First-principles data

crystal & space group & system & method & theoretical E$_{gap}$ [eV] \\
\hline
HgGa$_{4}$P$_{4}$Se & #160 & ε$_{biax}$ = +1.5% in the (0001) plane & r2SCAN+D3(BJ) & 1.2 \\
LaLu$_{2}$Zn & #99 & same cell size and shape as LaSc$_{2}$Zn & N12 & 0.0 \\
Cs2ZnCl2F3 & Cmmm & - & HSE03 & 0.0 \\
Sc$_{3}$Ni$_{2}$Zn & #123 & same cell size and shape as Sc$_{3}$Pd$_{2}$Zn & optB88-vdW & 0.0 \\